- Ta6CN5 (P-6m2, no. 187): PET-OMat-S (machine-learned potential) heat of formation -1.07 eV atom⁻¹
- CdAl2S4 (I4/m): r2SCAN highest Gamma-point phonon wavenumber of the calculated cell 496.2 cm^-1
- Na3WO3F3 (R3, no. 146), ε = +2.4% along [0001], all other strain components zero: PBEsol (remark: without LO-TO splitting) top zone-centre optical mode 909 cm^-1
- Ca2CdZnSe4 (R3m, no. 160): PBEsol heat of formation -1.10 eV atom⁻¹
- TiAs2O6Cl2 (P-3, no. 147): r²SCAN+D3(BJ) isotropic shear modulus μ (Hill approximation) 13.26 GPa, Young's modulus (Voigt–Reuss–Hill average) 29.85 GPa, C11 58.40 GPa, C12 -3.32 GPa, C13 3.96 GPa
- GaAl2N3 (P6_3mc, no. 186): r2SCAN wavenumber of the lowest-lying optical phonon at the Brillouin zone centre (negative if imaginary) 92.69 cm^-1, average κ_L at 300 K 160.5 W/m·K, lattice thermal conductivity perpendicular to the c axis at 300 K 192.8 W/m·K, c-axis κ_lat at 300 K 96.08 W/m·K, κ_l,avg (300 K, no isotope scattering) 168.3 W/m·K
- IrAgSn4 (P4/mmm, no. 123): optB88-vdW average DOS within approximately ±0.4 eV of the Fermi level 0.463 states/eV per atom
- InFeF6 (P-1, no. 2): LDA magnetic moment 0.00 μB per atom
- ZrNbAl4 (F-43m), -0.5% biaxial strain in the (001) plane: r²SCAN+rVV10 mean atomic volume 16.4 Å³/atom
- BaSrBi2S5 (Cm, no. 8), under +3.6% shear between [100] and [010]: PBEsol wavenumber of the lowest-lying optical phonon at the Brillouin zone centre (negative if imaginary) 57.99 cm^-1, mean electronic dielectric constant ε_∞ 9.750, long-wavelength index of refraction (isotropic average) 3.122
- AgHg2BSe4 (I-4, no. 82): mBJ conduction-band effective mass 0.10 m0
- NaAlSe2 (C2/c), -1.6% biaxial strain in the (001) plane: PET-OMat-S+D3(BJ) (machine-learned potential) (remark: doubtful: it relaxed to a cell whose proportions differ from the given one's by over 8%; without LO-TO splitting) top zone-centre optical mode 408 cm^-1